Simulation summary

* InMg2NaSe4 (R-3m, No. 166): HSE computed E_g 2.3 eV
* SnPdF6 (R-3, No. 148): GGA-PBE mass density 4.53 g/cm³, formation energy with respect to competing phases -46 meV atom⁻¹, cohesive energy of the solid 3.67 eV atom⁻¹